Computed values

r²SCAN run on EuPd3S4 in #223 finished: average QTAIM atomic volume of Eu = 17.0 Å3, average QTAIM atomic volume of Pd = 18.3 Å3, average QTAIM atomic volume of S = 19.8 Å3
r²SCAN run on BaAl2Si2O8 in P21/c finished: electron m* at 3° relative to the a–b plane normal = 0.46 m_0, conduction-band effective mass along b = 0.49 m_0, effective mass mn* for electrons 3° away from the a axis = 0.50 m_0
r²SCAN run on Eu3Nb2O9Zn in #164 finished: number of electrons in occupied 5d states per Eu atom = 0.8, occupied Eu 5d band centre relative to the VBM = -5.67 eV, number of electrons in occupied 4f states per Eu atom = 6.9, occupied Eu 4f band centre relative to the VBM = -0.13 eV, number of electrons in occupied 3d states per Zn atom = 9.9, occupied Zn 3d band centre relative to the VBM = -6.66 eV
r²SCAN run on InNb4Pd in #65 finished: Nb–Nb nearest-neighbor distance = 2.80 Å, minimum palladium–indium bond distance d_min = 2.80 Å
r2SCAN+rVV10 run on C22H27Cl2NSn in #5 finished: valence-band hole effective mass at an angle of 12° to the reciprocal axis c* = 5.8 m_0, b-axis hole mass mh,b = 11 m_0, effective hole mass along a direction 12° from the a axis = 13 m_0
r2SCAN+rVV10 run on AgBr6Fr2Sc in #225 finished: average volume per atom = 32.9 Å³/atom
r²SCAN run on ordered Zr2Ga0.5Al0.5 in #124 finished: formation energy from the elements = -0.44 eV per atom
r²SCAN run on Ru4YZr in #216 finished: Fermi-level density of states = 0.55 per eV per atom